According to r2SCAN, Pb2SbBr [P3m1] has a volume per atom of 38.5 Å3/atom. At the LDA level, IrCo [R-3m] (uniaxial ε_[11-20] = +3.6%, ε$_{⊥}$ = 0) (remark: doubtful) shows an elastic strain energy of 27.89 meV per atom.